Calculations on P at the Σ13 (431)[-111] symmetric tilt grain boundary in fcc Cu (one solute atom per 0.98 nm²) with r2SCAN (remark: not checked against measurements) yield a solute energy at the fracture surface, left in place after cleavage, relative to substitutional solution in bulk Cu (negative = segregates) of -1.55 eV.